DFT results

crystal & symmetry & system & experiment & method & result \\
\hline
LiGaBr4 & I-4 & - & - & r²SCAN+rVV10 & volumetric mass density 3.69 g/cm3; formation energy with respect to competing phases 8 meV per atom; cohesive energy 2.98 eV per atom \\
barium azide & R$\bar{3}$m & - & Ba(N3)2 (P21/m): density 3.22 g/cm³ & DFT-r2SCAN & volumetric mass density 2.89 g/cm3; formation energy with respect to competing phases 123 meV per atom; cohesive energy 4.57 eV per atom \\
zirconium monochloride & R$\bar{3}$m & - & - & optB86b-vdW & volumetric mass density 4.69 g/cm3; formation energy with respect to competing phases -32 meV per atom; N(E$_F$) 0.27 per eV per atom \\
cesium graphite & P6/mmm & - & - & DFT-r2SCAN & volumetric mass density 2.96 g/cm3; formation energy with respect to competing phases -20 meV per atom; cohesive energy 6.92 eV per atom; N(E$_F$) 0.21 per eV per atom \\
Hf5SbTe4 & Amm2 & - & - & rev-vdW-DF2 & volumetric mass density 10.84 g/cm3; N(E$_F$) 0.35 per eV per atom \\
Ba2LaNbO6 & C2/m & - & - & DFT-r2SCAN & volumetric mass density 6.18 g/cm3; cohesive energy 6.44 eV per atom \\
Y$_6$B$_7$F$_6$ & Amm2 & spin polarization neglected & - & r²SCAN+rVV10 & volumetric mass density 4.76 g/cm3; cohesive energy 6.21 eV per atom; N(E$_F$) 0.217 per eV per atom \\
Ba$_2$Mg$_2$SeS$_3$ & Cm & - & - & r²SCAN+rVV10 & volumetric mass density 3.88 g/cm3; formation energy with respect to competing phases 34 meV per atom; cohesive energy 4.53 eV per atom \\
Ca$_6$SnN$_2$Se & P4/mmm & - & - & DFT-r2SCAN & volumetric mass density 3.45 g/cm3; formation energy with respect to competing phases 7 meV per atom; cohesive energy 4.03 eV per atom \\
Pd$_5$InGe & P4/mmm & - & - & DFT-r2SCAN & volumetric mass density 10.60 g/cm3; formation energy with respect to competing phases -13 meV per atom; cohesive energy 4.35 eV per atom; N(E$_F$) 0.27 per eV per atom \\
Li3AuN4 & P-3m1, No. 164 & - & - & DFT-r2SCAN & volumetric mass density 5.23 g/cm3; formation energy with respect to competing phases 31 meV per atom; cohesive energy 3.73 eV per atom; N(E$_F$) 0.24 per eV per atom \\
P$_2$S & Imm2 & - & - & DFT-r2SCAN & volumetric mass density 2.10 g/cm3; cohesive energy 3.30 eV per atom \\
(SCl$_2$)(Br$_2$) & P2/c & - & - & r²SCAN+rVV10 & volumetric mass density 3.00 g/cm3; cohesive energy 1.89 eV per atom \\
BaY$_2$MgO$_5$ & Immm & - & - & DFT-r2SCAN & volumetric mass density 5.63 g/cm3; formation energy with respect to competing phases 21 meV per atom; cohesive energy 6.34 eV per atom \\
BaTb$_2$CoO$_5$ & Immm & - & - & DFT-r2SCAN & volumetric mass density 7.90 g/cm3; formation energy with respect to competing phases -11 meV per atom \\
NaPrF$_4$ & P3 & - & - & r²SCAN+rVV10 & volumetric mass density 5.04 g/cm3; formation energy with respect to competing phases -3 meV per atom \\
ordered Cs$_{0.75}$Na$_{0.25}$Ge & Cmcm & - & - & DFT-r2SCAN & volumetric mass density 3.67 g/cm3; formation energy with respect to competing phases 43 meV per atom; cohesive energy 2.59 eV per atom \\
CsGaSe$_3$ & P2$_1$/c & - & - & r²SCAN+rVV10 & volumetric mass density 4.60 g/cm3; formation energy with respect to competing phases 5 meV per atom; cohesive energy 3.32 eV per atom \\
TiTaB4 & Immm & - & - & DFT-r2SCAN & volumetric mass density 8.54 g/cm3; formation energy with respect to competing phases 3 meV per atom; cohesive energy 7.14 eV per atom; N(E$_F$) 0.23 per eV per atom \\
CsTa(BO3)2 & R-3m, No. 166 & - & - & DFT-r2SCAN & volumetric mass density 5.01 g/cm3; formation energy with respect to competing phases 19 meV per atom; cohesive energy 6.58 eV per atom \\
TiCoSi & P$\bar{6}$2m & - & - & DFT-r2SCAN & volumetric mass density 5.81 g/cm3; formation energy with respect to competing phases 22 meV per atom; cohesive energy 5.43 eV per atom; N(E$_F$) 0.39 per eV per atom \\
PbTa$_2$V$_2$O$_{11}$ & R$\bar{3}$m & - & - & DFT-r2SCAN & volumetric mass density 5.83 g/cm3; formation energy with respect to competing phases 12 meV per atom; cohesive energy 6.37 eV per atom \\
Sc$_2$Mg$_3$Ru & P4/mmm & - & - & DFT-r2SCAN & volumetric mass density 3.48 g/cm3; formation energy with respect to competing phases -7 meV per atom; cohesive energy 3.54 eV per atom; N(E$_F$) 0.41 per eV per atom \\
Na$_2$LiAs & P6$_3$/mmc & - & - & DFT-r2SCAN & volumetric mass density 2.47 g/cm3; formation energy with respect to competing phases -4 meV per atom; cohesive energy 2.30 eV per atom \\